Computed values

Compound	Space group	Case	Functional	Surface energy [J/m2]
hexagonal MgLaAg<sub>2</sub>	P6<sub>3</sub>/mmc, #194	(11-20) surface, 9.6 Å film	PET-OMat-S (machine-learned potential)	0.8